DFT results

crystal  symmetry  method  compression modulus [GPa]
NaScSeTe  R3m, rhombohedral  vdW-DF-C09  42
In3Al2N2P3  R3m  DFT-PBEsol  92
MgCuAl₄  C2/m, monoclinic  DFT-HSE06  76
AgCuGa₂Se₄  I4̄2m, tetragonal  DFT-PBEsol  65
antiperovskite Sr3NSb  Pm-3m  DFT-PBEsol  50
Al₂B₄N₅P  R3, rhombohedral  PET-OMAD-S (machine-learned potential)  206
Pd₉In₂Sn  P3̄m1, trigonal  PET-OMat-S (machine-learned potential)  141
Ca2Ti2SnO8  C2/m  DFT-PBEsol  129